Computed values

When Mg2IrZn2 (space group C2/c) is calculated with r2SCAN meta-GGA, the unscreened Drude plasma energy is 4.21 eV, the minimum unscreened plasma energy over polarizations is 3.17 eV, the lowest plasmon frequency is 14.68 eV, the localized surface plasmon resonance quality factor −ε1/ε2 at 633 nm is 0.17, the solar absorptivity of the opaque material is 41 % and the light transmittance τv of a 10 nm layer is 28 %.
We ran r2SCAN+rVV10 on Tl2InP2S7 (space group C2/m) and found that its energy spacing of the two uppermost valence bands is 0.03 eV.